| Compound | System | Theory | Remark | Bader charge of Sb (at the easiest hop's saddle) [e] | Bader volume of Sb (at the easiest hop's saddle) [Å³] | Magnetic moment of Sb (at the easiest hop's saddle) [μB] | Distance from Sb to its nearest atom (at the easiest hop's saddle) [Å] |
|---|---|---|---|---|---|---|---|
| Sb interstitial in a-ZrB2 | relaxed from the largest voids, mean over sites | r²SCAN | a learned potential made the glass | -0.46 | 23.1 | 0 | 2.16 |